Simulation summary

Mg3CdO4 (Pmn21) by HSE06 -> magnetic moment 0.00 Bohr magnetons per atom
triclinic Ge$_2$Na$_4$Se$_5$ (P$\bar{1}$, no. 2) by r²SCAN+rVV10 -> magnetic moment 0.00 Bohr magnetons per atom
hexagonal CReV$_2$ (P6$_3$/mmc, no. 194) by r2SCAN -> magnetic moment 0.00 Bohr magnetons per atom
rhombohedral Os$_3$Te$_8$ (R$\bar{3}$, no. 148) by r2SCAN -> magnetic moment 0.00 Bohr magnetons per atom
cubic Cr$_2$NiSe$_4$ (Fd$\bar{3}$m, no. 227) by r2SCAN -> magnetic moment 0.60 Bohr magnetons per atom
triclinic Al$_3$Ga$_{28}$O$_{48}$Sb (P1, no. 1) by HSE06 -> magnetic moment 0.00 Bohr magnetons per atom
orthorhombic Er$_2$InTe (Cmcm, no. 63) by r2SCAN (remark: 4f moments left out) -> magnetic moment 0.00 Bohr magnetons per atom
ThNF (R-3m) by r2SCAN -> magnetic moment 0.00 Bohr magnetons per atom
tetragonal O$_2$Sb$_3$Se$_3$ (I4/mmm, no. 139) by r²SCAN+rVV10 -> magnetic moment 0.00 Bohr magnetons per atom
Zr24W7MoN48 (Cm) by r2SCAN -> magnetic moment 0.00 Bohr magnetons per atom
tetragonal Ir$_2$NbTi$_3$ (P4/mmm, no. 123) by r2SCAN -> magnetic moment 0.00 Bohr magnetons per atom
orthorhombic PdTbY$_2$ (Pnma, no. 62) by r2SCAN (remark: 4f moments left out) -> magnetic moment 0.18 Bohr magnetons per atom
orthorhombic IrO$_6$Pb$_2$ (Pnnm, no. 58) by r2SCAN (remark: the magnetic order is undecided) -> magnetic moment 0.00 Bohr magnetons per atom
orthorhombic ScTe$_5$ (Cmcm, no. 63) by HSE06 -> magnetic moment 0.00 Bohr magnetons per atom
Sr3Al3Ge2SbO14 (P321) by r2SCAN -> magnetic moment 0.00 Bohr magnetons per atom
orthorhombic Al$_{24}$LaN$_{32}$Sc$_7$ (Cmm2, no. 35) by r²SCANh -> magnetic moment 0.00 Bohr magnetons per atom
Sr16HfSn15O48 (I4/m) by HSE06 -> magnetic moment 0.00 Bohr magnetons per atom
tetragonal Cu$_2$Ga$_2$Y (P4/nmm, no. 129) by r2SCAN -> magnetic moment 0.00 Bohr magnetons per atom
trigonal BaO$_6$TeZr (P$\bar{3}$1c, no. 163) by r2SCAN -> magnetic moment 0.00 Bohr magnetons per atom
tetragonal GaSc$_4$Te (P4/nmm, no. 129) by r²SCAN+rVV10 (remark: the magnetic order is undecided) -> magnetic moment 0.06 Bohr magnetons per atom
rhombohedral Ag$_{17}$Pt$_9$Sn (R3m, no. 160) by r2SCAN -> magnetic moment 0.00 Bohr magnetons per atom
tetragonal Pd$_7$Sb$_{16}$Sm$_8$Zr (I$\bar{4}$m2, no. 119) by r2SCAN (remark: 4f moments left out) -> magnetic moment 0.00 Bohr magnetons per atom
cubic Cd$_3$OTi$_3$ (Fd$\bar{3}$m, no. 227) by r²SCAN+rVV10 -> magnetic moment 0.00 Bohr magnetons per atom
monoclinic yttrium metaphosphate (YP$_3$O$_9$) (Cc, no. 9) by r2SCAN -> magnetic moment 0.00 Bohr magnetons per atom
L12 tantalum trialuminide by r2SCAN -> magnetic moment 0.00 Bohr magnetons per atom
orthorhombic IrSr (Cmcm, no. 63) by r2SCAN -> magnetic moment 0.00 Bohr magnetons per atom
orthorhombic Li$_3$Mg (Pmm2, no. 25) by r²SCAN+rVV10 -> magnetic moment 0.00 Bohr magnetons per atom
monoclinic In$_3$N$_4$Y (Cm, no. 8) by r²SCAN+rVV10 -> magnetic moment 0.00 Bohr magnetons per atom
monoclinic GaN$_3$Ti$_6$ (P2$_1$/m, no. 11) by r2SCAN -> magnetic moment 0.00 Bohr magnetons per atom
rhombohedral Ba$_3$O$_6$Se (R$\bar{3}$, no. 148) by r2SCAN -> magnetic moment 0.00 Bohr magnetons per atom
ZrNbTe4 (C2/m) by r2SCAN (remark: the magnetic order is undecided) -> magnetic moment 0.00 Bohr magnetons per atom
tetragonal O$_9$Sr$_2$Ta$_5$ (P4/mmm, no. 123) by r²SCAN+rVV10 -> magnetic moment 0.00 Bohr magnetons per atom